## ordered Ir2Te2.25S0.75 (P1)
LDA results
remark: doubtful: it includes the strain energy of another functional's geometry
formation energy referenced to the Pbcn phases of Ir2S3 and Ir2Te3: 112.4 meV per atom

## TiNbGaAl (Pmmm), Zn-for-Al substitution (Zn_Al), 1/8 substitution
r²SCAN results
a-axis length: 3.902 Å
lattice parameter b: 4.008 Å
c-axis lattice parameter: 4.082 Å
mean dopant–neighbour distance over the 12 closest atoms: 2.821 Å
volumetric strain based on volume per atom: -0.263 %